OH-terminated α-cristobalite SiO2(101) with 4.9 single Si-OH groups per nm², band of the O-H stretch of OH bonded to Hf and Zr (one mode per cell) at the reacting site after the step Zr-O-H* + HfCl4 → Zr-O-HfCl3* + HCl (earlier: ZrCl4 binds at O-H and loses Cl as HCl, then H2O replaces the grafted group's Cl with OH, releasing HCl (three times)), 1.6 nm² cell by r2SCAN+rVV10 (remark: such values missed their lab check in r2SCAN+rVV10; the product may have lower forms) => ω_harm 3796 cm⁻¹, Morse estimate of the anharmonic vibrational wave number 3608 cm⁻¹, harmonic freq. (deuterated, H → D) 2764 cm⁻¹